First-principles data

PET-OMAD-S (machine-learned potential) predicts that HfTi4ZrN6 (P4/mmm) has a lowest Γ-point phonon frequency excluding acoustic modes (imaginary reported as negative) of 84.47 1/cm. hybrid DFT (HSE06) gives LaGeN2F (Cmcm) a lowest Γ-point phonon frequency excluding acoustic modes (imaginary reported as negative) of 57.53 1/cm. DFT (PBEsol) gives diamond (carbon) (uniaxial strain ε = -2.4% along [111]) a lowest Γ-point phonon frequency excluding acoustic modes (imaginary reported as negative) of 1313 1/cm, a one-third of the trace of the high-frequency dielectric tensor of 5.776, a long-wavelength index of refraction (isotropic average) of 2.403 and a Δn (ne − no) of -0.052. Experiment gives unstrained C (diamond, Fd-3m) an electronic permittivity of 5.66 and a refractive index of 2.417 (visible light). Experiment gives unstrained C (graphite, P63/mmc) a size of the birefringence of 0.5 (single crystal). HSE06+D3 predicts that magnesium metagermanate (P21/m) (under biaxial strain of +2.4% in the (001) plane) has a lowest Γ-point phonon frequency excluding acoustic modes (imaginary reported as negative) of 86.85 1/cm. DFT (r2SCAN) gives BaAg2As2 (barium silver arsenide) (I4/mmm) a lowest Γ-point phonon frequency excluding acoustic modes (imaginary reported as negative) of -34.82 1/cm. PBE0 predicts that bismuth oxyselenide (I4/mmm) has a lowest Γ-point phonon frequency excluding acoustic modes (imaginary reported as negative) of 21.26 1/cm. SG4 gives rubidium hexafluorotantalate(V) (Fm-3m) (uniaxial strain ε = +1% along [001]) a lowest Γ-point phonon frequency excluding acoustic modes (imaginary reported as negative) of 18.81 1/cm, a one-third of the trace of the high-frequency dielectric tensor of 1.681, a long-wavelength index of refraction (isotropic average) of 1.296 and a Δn (ne − no) of -0.002. HSEsol gives the Zr-Nb compound ZrNb4 (C2/m) a lowest Γ-point phonon frequency excluding acoustic modes (imaginary reported as negative) of -44.95 1/cm. DFT (PBEsol) predicts that Al2Sn2Se3S (Fmm2) has a lowest Γ-point phonon frequency excluding acoustic modes (imaginary reported as negative) of 50.62 1/cm. r2SCAN+D3(BJ) predicts that InGaSTe (P-3m1) (-1% biaxial strain in the (0001) plane) has a lowest Γ-point phonon frequency excluding acoustic modes (imaginary reported as negative) of 19.27 1/cm. DFT (PBEsol) predicts that Cs2CdS2 (cesium cadmium sulfide) (Ibam) (under biaxial strain of +0.8% in the (010) plane) has a lowest Γ-point phonon frequency excluding acoustic modes (imaginary reported as negative) of 38.82 1/cm, a one-third of the trace of the high-frequency dielectric tensor of 4.189 and a long-wavelength index of refraction (isotropic average) of 2.047. hybrid DFT (HSE06) gives Lu2HfO5 (lutetium hafnium oxide) (C2/c) a lowest Γ-point phonon frequency excluding acoustic modes (imaginary reported as negative) of 85.16 1/cm.